* trigonal K2LuScS4 [P-3m1]: derived from a calculation of effective masses (r2SCAN on HSE06's structure, without spin-orbit coupling) electron–hole mass asymmetry at the r²SCAN level (larger mean mass divided by smaller) 1.12